When Sc3CoIn2 [P4/mmm] is calculated with PBEsol, the average DOS within approximately ±0.2 eV of the Fermi level is 0.529 states/eV per atom, the near-EF spin polarization is -2.58 %, the arithmetic mean of the Voigt and Reuss shear moduli is 39.57 GPa, the Young's modulus E in the Hill approximation is 102.9 GPa, the elastic modulus C11 is 137.1 GPa and the elastic modulus C12 is 40.79 GPa.